SrSnNbTiO6 (F-43m, cubic), +1.5% biaxial (001) strain at constant perpendicular cell length
functional: PBE
density of states within about 0.2 eV of the Fermi energy: 0.283 states/eV per atom
E_strain: 6.567 meV per atom
mean in-plane stress σ_∥ (positive = tensile): 5.598 GPa

Ba2TiRuO6 (P4/mmm, tetragonal)
functional: r2SCAN
magnetic moment per atom: 0.20 μB per atom